Simulation summary

hydroxylated α-Al2O3(0001) slab carrying 15.3 bridging OH groups per square nanometer of surface, C atom (in a molecule with no bond to the surface; bonded to 2 C and 2 Co) of intact adsorbed dicobalt hexacarbonyl tert-butylacetylene, coverage 0.73 × 10¹⁴ cm⁻² | r²SCAN+rVV10 | minimum C–C bond length 1.34 Å | largest bond length d(C–C) 1.50 Å | bond length d(C-Co) 1.98 Å | perpendicular height above the outermost heavy atom of the adsorbate-free substrate 3.8 Å
bare monoclinic HfO2(001), C atom (bonded to 2 C and O) of intact adsorbed hexafluoroacetylacetone (enol), coverage 0.95 per nm² | r²SCAN+rVV10 (remark: the surface is metastable, as it has a lower form; at best metastable, as a reacted form is lower; a bond of the surface opens) | minimum C–C bond length 1.33 Å | largest bond length d(C–C) 1.51 Å | bond length d(C-O) 1.33 Å | perpendicular height above the outermost heavy atom of the adsorbate-free substrate 1.7 Å